Calculated properties

crystal & symmetry & functional & CIELAB lightness & CIELAB a* & b* value & CIELAB chroma C* \\
\hline
Pd$_{4}$InSn & C2/m & r²SCAN & 79 & 1 & 12 & 12 \\
La$_{5}$SbS$_{4}$ & I4/mmm & r2SCAN+rVV10 & 53 & -3 & -3 & 4 \\
ordered LaSn$_{0.5}$Ge$_{0.5}$ & P2$_{1}$/m & r²SCAN & 73 & 1 & 1 & 1 \\
Nb$_{12}$IrGa$_{3}$ & Pmmm & r²SCAN & 83 & 0.00 & 4 & 4 \\
Nb$_{6}$CrGa$_{2}$ & P$\bar{6}$2m & r²SCAN & 79 & 1 & 0.00 & 1 \\
MgPtBi & F$\bar{4}$3m & r²SCAN & 64 & 3 & -10 & 10 \\
Sr$_{2}$LaZn & P4mm & r²SCAN & 81 & 0.00 & 5 & 5 \\
Sm2Al3Ge4 & Cmce & r²SCAN & 83 & -1 & 1 & 1 \\
NbPd$_{4}$Au$_{3}$ & I4/mmm & r²SCAN & 86 & -1 & 5 & 5 \\
ScInAl & P-6m2 & r²SCAN & 76 & 0.00 & -2 & 2 \\
SrMg$_{3}$Si$_{3}$ & Cmcm & r²SCAN & 71 & 3 & -11 & 11 \\
Er$_{2}$Ni$_{2}$Al & Immm & r²SCAN & 79 & 0.00 & 2 & 2 \\